DFT results

compound & space group & system & method & electronic DOS in a window of about ±0.4 eV centered on the Fermi energy [states/eV per atom] \\
\hline
ZrNbTe4 & No. 12 & neutral Nb vacancy, cell size N_atoms = 36 & OFR2 & 0.523 \\
ordered In1.5Al0.5NP & No. 156 & neutral P vacancy (next to 3 Al and 1 In), cell size N_atoms = 32 & MS-B86bl & 0.128 \\